CrZnSiO5 [P-1] by r2SCAN+U → electrons per atom (filled shells, O 2p) 5.1, band centre from the valence band top (filled shells, O 2p) -3.34 eV
Al3Ni2Fe [P4/mmm] by r2SCAN meta-GGA (remark: metallic, and in good metals electrons carry most of the heat) → bulk over shear modulus 1.57, longitudinal sound speed 6.99 km/s, transverse sound speed 4.10 km/s, mean sound speed 4.55 km/s, Debye temperature 595 K, minimum lattice thermal conductivity 1.6 W/(m K)
IrNi4Hf [F-43m] by r2SCAN meta-GGA → field gradient Vzz (Hf) 0.00 ×10²¹ V/m², field gradient Vzz (Ni) 1.39 ×10²¹ V/m², field gradient's asymmetry (Ni) 0.00, quadrupole coupling size (Ni) 5.45 MHz, highest NQR line (Ni) 2.72 MHz, field gradient Vzz (Ir) 0.00 ×10²¹ V/m²
wurtz-kesterite ZnLi2GeSe4 by r2SCAN meta-GGA → gap slope with pressure -2.4 meV/GPa, calculated gap slope with log volume 0.09 eV, calculated least direct gap slope with log volume -2.08 eV, hydrostatic bulk modulus 37.3 GPa
KBa4B3O9 [Ama2] by r2SCAN meta-GGA → mean Bader charge (K) 0.86 e, mean Bader charge (Ba) 1.60 e, mean Bader charge (B) 2.38 e, mean Bader charge (O) -1.60 e
CrCe2N3 [Immm] by r2SCAN meta-GGA → elastic constant (C11) 261 GPa, elastic constant (C12) 80.2 GPa, elastic constant (C13) 111 GPa, elastic constant (C22) 382 GPa, elastic constant (C23) 123 GPa, elastic constant (C33) 383 GPa
LiRhSnO4 [Imma] by r2SCAN meta-GGA → energy of formation -1.63 eV per atom
PdIr5La8 [I-4] by r2SCAN meta-GGA → states at the Fermi level 0.52 per eV per atom
Au4Mg2Ca [Immm] by r2SCAN meta-GGA → permittivity at 633 nm (ε1) -14, permittivity at 633 nm (ε2) 12
PuThBa2S6 [P2_1/c] by r2SCAN+rVV10 → mean Bader charge (Ba) 1.52 e, mean Bader charge (Th) 2.36 e, mean Bader charge (Pu) 1.99 e, mean Bader charge (S) -1.23 e
ZrNb [P4/nmm] by r2SCAN meta-GGA → unscreened plasma energy of free electrons 5.82 eV, least unscreened plasma energy over polarisations 4.76 eV, lowest plasmon 12.01 eV, plasmonic quality −ε1/ε2 at 633 nm 0.46, sunlight absorbed by an opaque piece 34 %, daylight through a 10 nm film 25 %
HgRb4As2 [R-3m] by HSE06 hybrid DFT → calculated band gap 1.25 eV
VMnTe3 [P2_1/m] by r2SCAN+rVV10 → energy of formation -0.52 eV per atom
Sn3BaS6 [P2_1/m] by r2SCAN+rVV10 → gap slope with pressure -0.5 meV/GPa, calculated gap slope with log volume 0.02 eV, hydrostatic bulk modulus 50.5 GPa
Zr3NiS6 [R-3] by r2SCAN meta-GGA → plasma frequency 1.53 eV, rms Fermi velocity 2.29 ×10⁵ m/s, resistivity times mean free path 51.8 ×10⁻¹⁶ Ω m², lowest plasma frequency 1.35 eV, highest plasma frequency 1.61 eV, resistivity times mean free path along best axis 47.6 ×10⁻¹⁶ Ω m²
ZrSe3 [Cmcm] by r2SCAN+rVV10 → mean Bader charge (Zr) 1.97 e, mean Bader charge (Se) -0.66 e
InIr2Ti6 [C2/m] by r2SCAN meta-GGA → unscreened plasma energy of free electrons 2.52 eV, least unscreened plasma energy over polarisations 1.90 eV, lowest plasmon 14.91 eV, sunlight absorbed by an opaque piece 42 %, daylight through a 10 nm film 18 %, width of hyperbolic range 0.00 eV
HfTiFe4 [F-43m] by r2SCAN meta-GGA → colour CIELAB (L*) 83, colour CIELAB (a*) -4, colour CIELAB (b*) 8, colour CIELAB (C*) 9
PdNiO3 [C2/c] by r2SCAN+U → largest spin moment within a sphere 1.58 μB, mean spin splitting in the top 1 eV of filled states 0.053 eV, mean spin splitting in the bottom 1 eV of empty states 0.035 eV, best other order less best altermagnet 0.4 meV per magnetic atom
ScGa5Al [P4/mmm] by r2SCAN meta-GGA → unscreened plasma energy of free electrons 7.20 eV, least unscreened plasma energy over polarisations 6.81 eV, lowest plasmon 14.20 eV, plasmonic quality −ε1/ε2 at 633 nm 0.89, sunlight absorbed by an opaque piece 23 %, daylight through a 10 nm film 18 %
Ag3S2 [Fdd2] by r2SCAN meta-GGA → states at the Fermi level per eV per atom of its element (Ag 4d) 0.22, states at the Fermi level per eV per atom of its element (S 3p) 0.75
CoNi6Rh2 [C2/m] by r2SCAN meta-GGA → field gradient Vzz (Co) 2.26 ×10²¹ V/m², field gradient's asymmetry (Co) 0.43, quadrupole coupling size (Co) 23.0 MHz, highest NQR line (Co) 4.83 MHz, field gradient Vzz (Rh) -1.06 ×10²¹ V/m², field gradient's asymmetry (Rh) 0.74
KSn [I41/acd] by r2SCAN meta-GGA → nearest neighbours (Sn–Sn) 2.96 Å, nearest neighbours (K–Sn) 3.70 Å
SrB2Se4 [R-3] by r2SCAN+rVV10 → electron mass (in the ab plane) 1.5 m_e, electron mass (along c) 1.3 m_e